We ran GFN1-xTB (tight binding) on tin germanide (SnGe) in Pmma (strained +1.5% in shear between [100] and [010]) and found that its E_strained − E_unstrained is 0.396 meV per atom and its tangential stress is 0.290 GPa.